Simulation summary

formula, space group, case, method, remark, result, observed
CoPt, P4/nmm, -, PBEsol, -, net magnetization 1.03 μB per atom, "CoPt (L1_0, P4/mmm): saturation moment per atom 0.95 μB (sample only partially ordered, neutron diffraction)"
Ni2GeO4, Fd-3m, -, r2SCAN+rVV10, -, volume 9.8 Å³ per atom, -
ordered CsNa0.5Li0.5Te0.25Se0.75, Fmm2, under an applied pressure of 3 GPa, PET-OMat-S (machine-learned potential), -, frequency of the lowest Γ-point optical mode (negative values denote imaginary frequencies) 48.39 cm-1, -
Mg4PdAg2 intermetallic, R-3m, -, SevenNet-0 (machine-learned potential), -, frequency of the lowest Γ-point optical mode (negative values denote imaginary frequencies) 54.58 cm-1, -
CaAg5In, I-4m2, -, r²SCAN, -, phonon-induced electrical resistivity parallel to the basal plane at 300 K 15.75 μΩ·cm; e-ph resistivity at 300 K (I ∥ c) 17.38 μΩ·cm; λ_ep 0.401; electron mean free path λ (300 K) 9.820 nm, -
NbVRu intermetallic, I4mm, -, r²SCAN, -, frequency of the lowest Γ-point optical mode (negative values denote imaginary frequencies) 158.7 cm-1, -
La3RuBi intermetallic, R3m, -, HSEsol+SOC, -, volume 31.5 Å³ per atom, -
LaCoGa5 intermetallic, P4/mmm, -, PBEsol, without LO-TO splitting, highest phonon wavenumber at q = 0 (without LO–TO splitting) 231 cm-1, -
LiMgZrAu intermetallic, F-43m, -, PBEsol, -, conduction-band effective mass 0.36 m0, -
ZrTaAlC, P63mc, -, HSE06, -, formation energy -0.75 eV per atom, -
ordered Sc0.4In0.4Al0.2N, R3m, -, PET-OMAD-S+D3(BJ) (machine-learned potential), -, single-crystal elastic constant C44 101.5 GPa; Poisson's ratio (Voigt–Reuss–Hill average) 0.266; longitudinal wave speed c_L in a polycrystal 7.629 km s⁻¹; transverse acoustic velocity v_T in polycrystalline form 4.306 km s⁻¹; Debye temperature from elastic constants 643.4 K, -
post-perovskite MgSiO3, -, -, PBEsol, -, formation energy -2.74 eV per atom, "MgSiO3 (Pbca): formation enthalpy -1546 kJ/mol, or -3.2037 eV/atom (298 K)"
ordered NbTaGe0.5Si0.5, P4mm, -, BEEF-vdW, without LO-TO splitting, highest phonon wavenumber at q = 0 (without LO–TO splitting) 373 cm-1, -
VSn2S2Se4, P3m1, -, r2SCAN+rVV10, -, formation energy -0.58 eV per atom, -
SiSSe, I2_12_12_1, -, PET-OMAD-S (machine-learned potential), -, incompressibility 25 GPa, -
HfV2C2 (hafnium vanadium carbide), Immm, -, r²SCAN, -, formation energy -0.79 eV per atom, -